We ran r²SCAN on the point defect Rh_i^{0} in Ba2Rh (P-3m1) (supercell of 36 atoms) (remark: doubtful: the cells may differ in a second way, such as a distortion that only some of them made, so their differences needn't come from the stated change) and found that its density of states within about 0.4 eV of the Fermi energy is 0.615 states/eV per atom.
We ran AK13 on Zn substituting for Al (site 2 of 2) in InAlSb2 (R3m) (1 in 8) and found that its calculated largest energy gap near the Fermi level is 1.063 eV and its calculated energy separation between the highest filled and lowest empty states is 0.000 eV.